DFT results

Calculations on interstitial H in a non-crystalline In-Ga-Zn mixed oxide (In:Ga:Zn = 1:3:2 by moles of metal) (S8 (168-atom structural model)) with HSE06 (relaxed in HSE06) + transition-state theory with r2SCAN prefactors (remark: a learned potential made the glass; the activation energy is too high, to judge by measurements) yield a log10 of the defect diffusivity in cm²/s, charge +1, 100 °C of -17.0, a log10 of the defect diffusivity in cm²/s, charge +1, 200 °C of -13.8, a log10 of the defect diffusivity in cm²/s, charge +1, 300 °C of -11.6 and a log10 of the defect diffusivity in cm²/s, charge +1, 400 °C of -10.2.

With r2SCAN+rVV10, we obtain for HNMe2 adsorbed on bare RuAl(110) (not dissociated, surface concentration 1.00E14 cm-2) (remark: this method missed its lab check) an E$_{ads}$ (negative for stable adsorption) of -1.41 eV.

With r2SCAN, we obtain for Mg on Ti's site next to a vacancy of O in anatase TiO2 (I41/amd) (charge 0, atom: Mg with 5 O at 1.96 to 2.01 Å, part of the defect) a ground-state partial charge on magnesium from Bader analysis of 1.68 e.

Calculations on F⁺ fragment ion production via e⁻ + TaHF$_{4}$ → TaHF$_{3}$ + F⁺ + 2e⁻ in the gas phase with r2SCAN-D4//ωB97X-D3(BJ) (remark: not checked against measurements) yield a thermochemical reaction threshold ΔE(0 K) of 23.69 eV.

With r2SCAN-D4//PBE0-D3(BJ), we obtain for the gas-phase reaction HfCl3(OMe) → HfHCl3 + HCHO (remark: not checked against measurements; the saddle lies below the separated products) a ΔH‡ (298 K), one step of 256.4 kJ/mol.

With DD-PBE0, we obtain for an interstitial O$_{2}$ molecule in amorphous In-Ga-Zn oxide (In:Ga:Zn = 2:1:2) (void-adjacent site where it sits as triplet O$_{2}$ in charge state 0, neither O bonded to a metal, E$_{F}$ at the CBM, relative to O$_{2}$ gas) (remark: a learned potential made the glass; not checked against measurements, and a related check on crystals missed; without dispersion; one site in one model) an energy required to form the defect in charge state 0 of 0.39 eV, an energy required to form the defect in charge state -1 of -0.24 eV and an energy required to form the defect in charge state -2 of -0.40 eV.

Calculations on TiRuGe (#46) (r²SCAN geometry, c < a < b setting) with LAK yield a specific Sharvin conductance, (001) plane of 0.130 ×10¹⁵ S/m², a specific Sharvin conductance, (100) plane of 0.235 ×10¹⁵ S/m², a specific Sharvin conductance, (010) plane of 0.0951 ×10¹⁵ S/m², a specific Sharvin conductance, (110) plane of 0.216 ×10¹⁵ S/m², a specific Sharvin conductance, (101) plane of 0.192 ×10¹⁵ S/m² and a specific Sharvin conductance, (011) plane of 0.130 ×10¹⁵ S/m².

With PBEsol ΔSCF on r2SCAN+rVV10 geometries, we obtain for a surface Al atom (bonded to 6 Ni and 3 Al, and to O of the adsorbate; 0.2 Å above the adsorbate-free surface's top heavy atom) beside intact adsorbed N2O on bare (110) face of NiAl (adsorbed at a surface density of 1.08 × 10¹⁴ per cm²) (remark: its lab check passed, but had no case like this; at best metastable, as a reacted form is lower) an Al 2p3/2 BE shift from the substrate signal of 0.23 eV.

Calculations on the gas-phase reaction HfEt4 → HfEt3 + Et with a collision-limit estimate on CCSD(T)//PBE0-D3(BJ) (remark: not checked against measurements) yield an upper-limit estimate of log10(k$_{∞}$ / s⁻¹) at T = 200 °C of -15.7, an upper-limit estimate of log10(k$_{∞}$ / s⁻¹) at T = 300 °C of -9.6 and an upper-limit estimate of log10(k$_{∞}$ / s⁻¹) at T = 400 °C of -5.3.

With PBE0-D3(BJ)//ωB97X-D3(BJ), we obtain for gas-phase dissociative attachment (e + CHF$_{2}$CF$_{2}$ → CF$_{2}$⁻ + CHF$_{2}$) (parent molecule: 1,1,2,2-tetrafluoroethyl radical) (remark: not checked against measurements) a thermochemical reaction threshold ΔE(0 K) of 2.18 eV.

Calculations on a 5-atom Co cluster on bare ZrN(100) (lowest heaped or upright form) with r2SCAN+rVV10 yield a shortest Co-Co bond length in the cluster of 2.28 angstrom, a d$_{min}$(N_surf) of 1.92 angstrom, a Σq_Bader over the cluster atoms of -0.97 e, a total Hirshfeld spin moment of the cluster of 9.1 μB and an adhesion energy relative to the free cluster frozen in its supported geometry (positive = bound) of 9.11 eV.

Calculations on the aqueous reaction of HF with the hydrogen-terminated Si10 cage that cleaves the SiHF-Si bond at an edge site representing the (100) surface (3 additional explicit water molecules, 1 M etchant, associative mechanism) with r2SCAN-D4/SMD//B3LYP-D4 (remark: this method missed its lab check; B3LYP-D4 and ωB97M-V disagree, so the saddle may be misplaced) yield an effective activation Gibbs energy at 25 °C (maximum rise above the lowest preceding minimum, reactants included) of 72.7 kJ/mol and a log10 of the per-bond transition state theory rate in s⁻¹ at 25 °C in 1 M etchant of 0.0.

Calculations on the fcc Rh(111) / ~15 Å melt-quenched TaN / fcc Rh(111) junction (E$_{min}$ of 3 small samples, layers bottom to top, close-packed rows parallel, leads mutually aligned) with LAK + Landauer transport (remark: the same calculation in r2SCAN missed its lab check on sharp joins of pure metals; a learned potential made the glass) yield an area-specific resistance of 9.52 fΩ m², a 1 − T̄ (T̄ = mean electron transmission probability) of 95.5 % and an area-normalized Landauer conductance of 0.1004 ×10¹⁵ S/m².

With LAK on r2SCAN geometries, we obtain for an O atom (bonded to 4 In; 3.42 Å from the defect) at interstitial H (charge -1; as a hydroxyl; nearest metals Zn at 2.7 Å, In at 2.7 Å, In at 2.8 Å, Zn at 2.8 Å and In at 3.0 Å) in non-crystalline In-Zn oxide of metal composition In:Zn = 1:1 (remark: such values missed their lab check; a learned potential made the glass; it may ionize in a larger cell; metals trap two of the electrons, and in HSE06 such forms are almost never as stable as charge +1; includes a lasting rearrangement of the glass) a ¹⁷O NMR quadrupolar coupling parameter C_Q of 1.40 MHz.

Calculations on an antiparallel bilayer of CdI2-type CaCl2 on InSe sliding from AbbA BaC to AbbA CbA stacking (stacking written from the bottom layer up, anion sites capitalized, lattice mismatch fully accommodated by strain) with HSE06-D3(BJ) on r2SCAN+rVV10 geometries (remark: not checked against measurements) yield a Δ(V$_{vac}$,top − V$_{vac}$,bottom) of 62.9 mV and a 2D switchable OOP polarization (half the absolute change in dipole moment per area) of 0.278 pC/m.

With LAK on r2SCAN geometries, we obtain for an In atom (bonded to 6 O at 2.05 to 2.47 Å) in amorphous In-Ga-Zn oxide (In:Ga:Zn = 1:2:1) (defect-free, quenched sample 4) (remark: such values missed their lab check, which had only other elements; a learned potential made the glass; the sign means little, as η is near 1) a ¹¹⁵In NQCC (C_Q) of -161 MHz.

Calculations on an Y-for-Ta substitution in ferroelectric LiTaO$_{3}$ (#161) (best-case growth conditions for incorporation, μ_Y = -8.48 eV and μ_Ta = -8.51 eV with the elemental standard states as zero) with r2SCAN with HSE06 band edges (remark: not checked against measurements) yield a formation energy E$_{f}$ of the defect with charge +2 for a Fermi level at the top of the valence band of 2.15 eV, a formation energy E$_{f}$ of the defect with charge +1 for a Fermi level at the top of the valence band of 3.61 eV, a formation energy E$_{f}$ of the defect with charge 0 for a Fermi level at the top of the valence band of 4.95 eV, a formation energy E$_{f}$ of the defect with charge -2 for a Fermi level at the top of the valence band of 6.96 eV and a ΔH$_{f}$ (E$_{F}$ = E$_{VBM}$ + E$_{g}$/2) of 1.52 eV.

Calculations on gaseous Si(OMe)3(OtBu)⁺ (doublet, cation of: (tert-butoxy)trimethoxysilane) with ωB97X-D3(BJ) yield a minimum center–ligand bond length r(Si–O) of 1.597 angstrom, a longest Si(center)–O(ligand) distance of 1.743 angstrom, a smallest O–Si–O valence angle of 100 ° and a widest O–Si–O angle of 117 °.

Calculations on the bond-breaking step that turns adsorbed TiHF into adsorbed TiH plus fluorine adatom on N/Ti-terminated TiN(100) with rev-vdW-DF2 (remark: this method missed its lab check) yield a forward barrier E$_{a}$,fwd, referenced to the adsorbed reactant of 1.66 eV.

Calculations on *SiSiSi → *Si$_{2}$ + *Si over Rh(111) with r2SCAN+rVV10//rev-vdW-DF2 (remark: the same calculation in rev-vdW-DF2 missed its lab check; an adsorbate's atoms are at most weakly bonded to each other; the slab's lower magnetic state isn't used) yield a forward barrier E$_{a}$,fwd, referenced to the adsorbed reactant of 0.17 eV.

Calculations on one impact of a neutral 15 eV Ar atom on NH$_{2}$- and NH-containing a-Si$_{3}$N$_{4}$ in a rearranged atomic configuration (incident along the normal, on a line that passes 1.12 Å from N 4.2 Å below the top and 0.41 Å from Si 5.2 Å below the top, slab at 0 K, at the moment of the greatest force on the projectile) with PBEsol on r2SCAN geometries (remark: not checked against measurements; one trajectory, not a mean; a learned potential made the glass) yield a potential energy relative to the slab at rest and the projectile at infinity of 5.06 eV.

Calculations on the band of the scissor of SiH2 bonded to Cl and Si (one mode per cell) at the reacting site after the step SiH3Cl(g) → SiH2Cl* + H* (at the two atoms of one dimer (bare Si and bare Si)) on clean Si(001)-2×1 (2.4 nm² cell) with PBEsol (remark: not checked against measurements; the product may have lower forms; rough, from few k-points) yield an in-plane IR intensity per cell (x + y) of 120 km/mol.

With LDA, we obtain for wurtzite GaN containing 20.8 at.% boron relative to total cations (σ = 0, monodomain, single SQS configuration, Ga$_{38}$B$_{10}$N$_{48}$) (remark: not checked against measurements) a stiffness matrix element C11 of 425 GPa, a stiffness matrix element C12 of 149 GPa, a stiffness matrix element C13 of 107 GPa, a stiffness matrix element C33 of 376 GPa and a stiffness matrix element C44 of 113 GPa.

With LDA, we obtain for wurtzite GaN with Dy on 8.33% of the cation sites (stress-free, one quasi-random Ga44Dy4N48 cell, uniform polarization reversal through the layered hexagonal structure) (remark: not checked against measurements) a polarisation switching barrier of 410.2 meV per formula unit, a relative energy of the reversed state (initial state = 0, dopants not redistributed) of 0.3 meV per formula unit and a ½ΔP on switching, c-axis component of 129.9 μC/cm².